## ferroelectric orthorhombic HfO₂, carbon-scandium pair (C_{O}–Sc_{Hf}), charge 0, spin 1/2, on the O site with 3 Hf at a mean 2.10 Å, about C1 symmetry, nucleus: O with 2 Hf at 2.00 to 2.05 Å and 1 Sc at 2.31 Å, 2.86 Å from the atom with the most spin
r²SCAN on HSE06 geometries results
remark: this charge is never the stable one; the electron may be partly the host's own; in a test radical the isotropic part was over 25% off the all-electron value
¹⁷O isotropic hyperfine coupling constant: -10.1 MHz
anisotropic part b of the ¹⁷O hyperfine interaction (A∥ = a_iso + 2b): -4.14 MHz

## α-Al₂O₃, magnesium-yttrium pair (Mg_{Al}–Y_{Al}), charge +1, spin 1, about C1 symmetry, nucleus: O with 2 Al at 1.91 to 1.93 Å, 1 Mg at 2.00 Å, 1 Y at 2.12 Å and 1 O at 2.16 Å, 2.62 Å from the atom with the most spin
r²SCAN on HSE06 geometries results
remark: in a test radical the isotropic part was over 25% off the all-electron value
¹⁷O isotropic hyperfine coupling constant: -41.0 MHz
anisotropic part b of the ¹⁷O hyperfine interaction (A∥ = a_iso + 2b): -25.7 MHz

## ordered Hf₀.₅Zr₀.₅O₂ (Pc), aluminum-hydrogen pair (Al_{Zr}–Hᵢ), polar orthorhombic phase, Hf and Zr in alternate (001) planes, charge +1, spin 1/2, about C1 symmetry, nucleus: O with 2 Zr at 2.09 to 2.21 Å, 1 Hf at 2.19 Å and 1 O at 2.28 Å, 2.28 Å from the atom with the most spin
DFT-HSE06 results
remark: a lower, rearranged state exists
¹⁷O isotropic hyperfine coupling constant: -55.3 MHz
anisotropic part b of the ¹⁷O hyperfine interaction (A∥ = a_iso + 2b): -55.0 MHz
nuclear quadrupole coupling constant of ¹⁷O: -4.49 MHz
EFG asymmetry parameter η: 0.17
local spin population from Voronoi analysis: 0.335 electrons
site-projected net spin of s character (PAW sphere): 0.009 electrons

## monoclinic ZrO2 (P21/c), C on O's site next to Cl on O's site, charge 0, spin 1/2, on the O site with 4 Zr at a mean 2.21 Å and the O site with 3 Zr at a mean 2.09 Å, about C1 symmetry, nucleus: O with 3 Zr at 2.04 to 2.18 Å, 4.27 Å from the atom with the most spin
PBEsol on HSE06 geometries results
remark: this charge is never the stable one
¹⁷O isotropic hyperfine coupling constant: -3.98 MHz
anisotropic part b of the ¹⁷O hyperfine interaction (A∥ = a_iso + 2b): -2.89 MHz
local spin population from Voronoi analysis: 0.018 electrons

## α-quartz SiO₂, interstitial iridium (Irᵢ), charge +2, spin 1/2, about C1 symmetry, nucleus: O with 2 Si at 1.63 to 1.66 Å and 1 Ir at 2.47 Å, 2.47 Å from the atom with the most spin
DFT-HSE06 results
¹⁷O isotropic hyperfine coupling constant: -68.7 MHz
anisotropic part b of the ¹⁷O hyperfine interaction (A∥ = a_iso + 2b): -10.6 MHz
local spin population from Voronoi analysis: 0.072 electrons
site-projected net spin of s character (PAW sphere): 0.008 electrons
net p-electron spin within the atom's projector augmented-wave sphere: 0.050 electrons